HSE gives AgCuS (P63/mmc) a D(E) averaged from about 0.2 eV below to about 0.2 eV above E<sub>F</sub> of 0.019 states/eV per atom.

PBEsol+DMFT gives Zr<sub>3</sub>Pt<sub>2</sub>RuZn<sub>3</sub> (P-62m, no. 189) a maximum dynamically screened moment of a d shell in the paramagnetic state of 0.052 μ_B, a largest instantaneous d-shell magnetic moment of 1.413 μ_B and a quasiparticle mass enhancement of 1.018.

PBEsol on HSE06 bands + SOC predicts that Be2SSe (P-4m2) (+0.8% uniaxial strain along [110]) has a directionally averaged electron mobility at 300 K of 605.5 cm² V⁻¹ s⁻¹, a longitudinal electron mobility (parallel to stress, 300 K) of 556.9 cm² V⁻¹ s⁻¹, an average μ<sub>e</sub> perpendicular to the stress direction at T = 300 K of 629.8 cm² V⁻¹ s⁻¹, a μ<sub>p</sub> at 300 K (isotropic average) of 223.6 cm² V⁻¹ s⁻¹, a longitudinal hole mobility μ<sub>h</sub> (along the stress, T = 300 K) of 229.8 cm² V⁻¹ s⁻¹ and a 300 K mobility of holes averaged over directions perpendicular to the stress of 220.5 cm² V⁻¹ s⁻¹.

GGA-PBEsol gives GeSi6C7 (I-4m2) (remark: without LO-TO splitting) a highest phonon wavenumber at q = 0 (without LO–TO splitting) of 930 cm^-1.

r²SCAN gives NbMoB<sub>2</sub> (Amm2, no. 38) a formation energy per atom of -0.70 eV per atom.

r²SCAN gives BeMg3Te2S2 (Cm) an average electronic part of the relative permittivity of 4.880 and an orientationally averaged refractive index in the long-wavelength limit of 2.209.

r²SCAN predicts that CuIn (P6<sub>3</sub>/mmc, no. 194) (under uniaxial strain of -1.5% in the [1-100] direction) has a lowest zone-center optical phonon frequency (negative if imaginary) of 103.7 cm^-1.

GFN1-xTB (tight binding) predicts that Al<sub>2</sub>Ga<sub>4</sub>PAs<sub>5</sub> (Pmm2, no. 25) has a volume of 22.9 Å³/atom.